First-principles data

With PBE+D3(BJ), we obtain for ordered W₀.₅Mo₀.₅SSe in Cm (shear strain of +1.2% between the [010] and [001] directions) (remark: without LO-TO splitting) a highest zone-center phonon frequency of 429 cm-1.